First-principles data

transition-state theory on ωB97M-V//r2SCAN+rVV10 run on amorphous SiO2 film surface with an areal OH density of 4.1/nm², reaction O-H* + Ru(cymene)(chd) → O-Ru(chd)(cymene·H)* (Ru(cymene)(chd) = (1,3-cyclohexadiene)(p-cymene)ruthenium) at a full inhibitor layer of bis(dimethylamino)dimethylsilane (bound by SiMe2(NMe2)2 + H* → SiC4H12N* + C2H7N; 2.1 per nm²), 1.45 nm² slab cell, gas phase at 10 Pa (remark: not checked against measurements; from a constrained structure, not a true saddle; one patch of a glass that a learned potential made; the product can fall back, so it assumes a further step that takes 1 s; the slab has a lower form; with estimated vibrations) finished: common logarithm of the net per-site reaction rate in s⁻¹ at 150 °C, competition from other reactions ignored = -26.2, common logarithm of the net per-site reaction rate in s⁻¹ at 250 °C, competition from other reactions ignored = -24.3, common logarithm of the net per-site reaction rate in s⁻¹ at 350 °C, competition from other reactions ignored = -23.0
PBE0-D3(BJ)/SMD//B3LYP-D4 run on rupture of the silicon–carbon bond of the low-k organosilicate model compound SiF3-CH3 by HF in an aqueous medium, 6 added explicit waters, c(etchant) = 1 mol/L, along the associative path (remark: this method missed its lab check) finished: ΔGRC relative to isolated reactants (T = 25 °C) = 32.8 kJ mol⁻¹, ΔG‡(TS1) vs. separated reactants (Si–F formation + H transfer, 25 °C) = 46.9 kJ mol⁻¹, Gibbs free energy of the first intermediate (adduct) relative to the separated reactants at 25 °C = 17.4 kJ mol⁻¹, ΔG‡(TS2) with respect to the separated reactants for Si–O bond formation at 25 °C = 68.1 kJ mol⁻¹, second-intermediate free energy referenced to the free reactants (adduct, 25 °C) = 53.8 kJ mol⁻¹, Gibbs energy of the third transition state relative to the separated reactants (Si-C breaks and H transfer, 25 °C) = 151.5 kJ/mol